Simulation summary

HSE06 hybrid DFT gives Cs2AgBiCl6 double perovskite (Fm-3m) (-2.25% biaxial strain in the (001) plane) a ρ of 4.180 g/cm3, a mean distance to the closest neighbouring atom of 2.884 Å, a d_min(Ag–first shell) of 2.643 Å, a longest Ag–X distance (X = first-shell neighbor) of 2.866 Å and a lattice strain Δd/d0 of the (001) planes of 2.362 %.
DFT (PBEsol) predicts that orthorhombic NbMoRu₂Co₄ (Cmmm, orthorhombic) has a ρ of 10.58 g/cm3, a mean distance to the closest neighbouring atom of 2.567 Å, a lattice parameter along the a axis of 7.317 Å, a cell length b of 7.350 Å, a c lattice constant of 3.657 Å and a mean bond length between the Ru site and its 12 nearest neighbours of 2.591 Å.
r2SCAN meta-GGA predicts that rhombohedral NiAu₆ (R-3m, rhombohedral) has a ρ of 17.62 g/cm3 and a lattice parameter along the a axis of 4.549 Å.
r2SCAN meta-GGA gives trigonal TaMoCN (P3m1, trigonal) a ρ of 11.70 g/cm3, a mean distance to the closest neighbouring atom of 2.202 Å, a lattice parameter along the a axis of 2.944 Å, a c lattice constant of 11.45 Å and a mean bond length between the Ta site and its 6 nearest neighbours of 2.250 Å.
r2SCAN meta-GGA gives orthorhombic Ba₂SrY₃Ag₃Al₃ (Imm2, orthorhombic) a ρ of 5.066 g/cm3, a mean distance to the closest neighbouring atom of 3.234 Å, a lattice parameter along the a axis of 5.474 Å, a cell length b of 16.38 Å, a c lattice constant of 7.559 Å and a mean bond length between the Al site and its 14 nearest neighbours of 3.546 Å.
r2SCAN meta-GGA predicts that monoclinic PtFe₄Ni₃ (C2, monoclinic) has a ρ of 10.31 g/cm3, a mean distance to the closest neighbouring atom of 2.467 Å, a lattice parameter along the a axis of 5.101 Å, a cell length b of 10.19 Å, a c lattice constant of 4.460 Å and a β (conventional cell) of 124.3 degrees.
HSE06+D3 predicts that SnW2O8 (P-3m1) has a ρ of 5.692 g/cm3, a mean distance to the closest neighbouring atom of 1.785 Å, a lattice parameter along the a axis of 5.794 Å, a c lattice constant of 6.164 Å and a mean bond length between the Sn site and its 6 nearest neighbours of 2.023 Å.
DFT (PBEsol) gives VB4 (Immm) a ρ of 4.048 g/cm3, a mean distance to the closest neighbouring atom of 1.840 Å, a lattice parameter along the a axis of 2.876 Å, a cell length b of 4.827 Å, a c lattice constant of 5.565 Å and a mean bond length between the V site and its 12 nearest neighbours of 2.199 Å.
r2SCAN meta-GGA gives orthorhombic TiGe₂ (titanium digermanide) (Pnma, orthorhombic) a ρ of 6.523 g/cm3, a mean distance to the closest neighbouring atom of 2.593 Å, a lattice parameter along the a axis of 6.077 Å, a cell length b of 3.633 Å, a c lattice constant of 8.908 Å and a mean bond length between the Ti site and its 9 nearest neighbours of 2.734 Å. Experimentally, TiGe2 (TiSi2 type, Fddd) has a density of 6.69 g/cm³ (X-ray).
r2SCAN meta-GGA gives antiperovskite Sc₃InN (Pm-3m, cubic) (uniaxial strain ε = +1% along [001]) a ρ of 4.895 g/cm3, a mean distance to the closest neighbouring atom of 2.417 Å, a d_min(Sc–first shell) of 2.227 Å, a longest Sc–X distance (X = first-shell neighbor) of 2.254 Å and a mean strain normal to the load axis of -0.195 %.
HSE06 hybrid DFT gives tetragonal In₂Al₃As₄P (I-4m2, tetragonal) a ρ of 4.369 g/cm3, a mean distance to the closest neighbouring atom of 2.480 Å, a lattice parameter along the a axis of 4.097 Å, a c lattice constant of 29.04 Å and a mean bond length between the P site and its 4 nearest neighbours of 2.422 Å.
r2SCAN meta-GGA predicts that tetragonal BaAgSn₆ (P4/mmm, tetragonal) has a ρ of 6.524 g/cm3, a mean distance to the closest neighbouring atom of 3.096 Å, a lattice parameter along the a axis of 4.841 Å, a c lattice constant of 10.40 Å and a mean bond length between the Sn site and its 5 nearest neighbours of 3.099 Å.
r2SCAN meta-GGA predicts that Ru2CoNiAl4 (Immm) has a ρ of 7.150 g/cm3, a mean distance to the closest neighbouring atom of 2.501 Å, a lattice parameter along the a axis of 5.791 Å, a cell length b of 5.844 Å and a c lattice constant of 11.74 Å.
r2SCAN meta-GGA gives orthorhombic Y₂CoRu₂ (Immm, orthorhombic) a ρ of 7.469 g/cm3, a mean distance to the closest neighbouring atom of 2.695 Å, a lattice parameter along the a axis of 4.351 Å, a cell length b of 5.060 Å, a c lattice constant of 8.864 Å and a mean bond length between the Co site and its 4 nearest neighbours of 2.538 Å.
r2SCAN meta-GGA gives orthorhombic Zr₄Ti₂MoBi (Amm2, orthorhombic) a ρ of 7.634 g/cm3, a mean distance to the closest neighbouring atom of 2.885 Å, a lattice parameter along the a axis of 4.680 Å, a cell length b of 7.234 Å, a c lattice constant of 9.837 Å and a mean bond length between the Mo site and its 14 nearest neighbours of 3.217 Å.
DFT (PBEsol) gives rhombohedral SrTiF₆ (strontium fluorotitanate) (R-3m, rhombohedral) a ρ of 4.027 g/cm3, a mean distance to the closest neighbouring atom of 1.963 Å, a lattice parameter along the a axis of 7.151 Å, a c lattice constant of 6.968 Å and a mean bond length between the Ti site and its 6 nearest neighbours of 1.866 Å.
r2SCAN meta-GGA predicts that Ag2O (P42/mnm) has a ρ of 8.128 g/cm3, a mean distance to the closest neighbouring atom of 2.185 Å, a lattice parameter along the a axis of 5.575 Å, a c lattice constant of 3.047 Å and a mean bond length between the Ag site and its 3 nearest neighbours of 2.279 Å. In the lab, Ag2O (cubic, Pn-3m) shows a density of 7.22 g/cm³ (298 K).
rev-vdW-DF2 predicts that CuSnZn2O4 (Imm2) has a ρ of 4.954 g/cm3, a mean distance to the closest neighbouring atom of 2.010 Å, a lattice parameter along the a axis of 5.542 Å, a cell length b of 5.545 Å, a c lattice constant of 8.224 Å and a mean bond length between the Cu site and its 4 nearest neighbours of 1.963 Å.
r2SCAN meta-GGA gives monoclinic TiMo₄ (C2/m, monoclinic) a ρ of 9.144 g/cm3, a mean distance to the closest neighbouring atom of 2.695 Å, a lattice parameter along the a axis of 12.88 Å, a cell length b of 4.433 Å, a c lattice constant of 2.773 Å and a β (conventional cell) of 98.00 degrees.
r2SCAN meta-GGA predicts that tetragonal BaLaCoRuO₆ (I-4, tetragonal) has a ρ of 7.054 g/cm3, a mean distance to the closest neighbouring atom of 2.104 Å, a lattice parameter along the a axis of 5.540 Å, a c lattice constant of 8.163 Å and a mean bond length between the Co site and its 6 nearest neighbours of 2.040 Å.
r2SCAN meta-GGA predicts that tetragonal Ta₂Al₃ (I4/mmm, tetragonal) has a ρ of 8.929 g/cm3, a mean distance to the closest neighbouring atom of 2.822 Å, a lattice parameter along the a axis of 2.822 Å, a c lattice constant of 20.68 Å and a mean bond length between the Al site and its 12 nearest neighbours of 2.857 Å.
r2SCAN meta-GGA predicts that orthorhombic Ti₃Ru₂NiGa₂Al (Amm2, orthorhombic) has a ρ of 7.237 g/cm3, a mean distance to the closest neighbouring atom of 2.527 Å, a lattice parameter along the a axis of 3.067 Å, a cell length b of 12.14 Å, a c lattice constant of 7.036 Å and a mean bond length between the Ru site and its 11 nearest neighbours of 2.718 Å.
DFT (PBEsol) predicts that MnMoCo6Ga4 (I4/mmm) has a ρ of 9.224 g/cm3, a mean distance to the closest neighbouring atom of 2.474 Å, a lattice parameter along the a axis of 4.066 Å, a c lattice constant of 17.06 Å and a mean bond length between the Mo site and its 8 nearest neighbours of 2.477 Å.
DFT (PBEsol) gives monoclinic ZrPdGe₄ (P2/m, monoclinic) a ρ of 7.475 g/cm3, a mean distance to the closest neighbouring atom of 2.587 Å, a lattice parameter along the a axis of 5.067 Å, a cell length b of 3.042 Å, a c lattice constant of 7.040 Å and a β (conventional cell) of 91.77 degrees.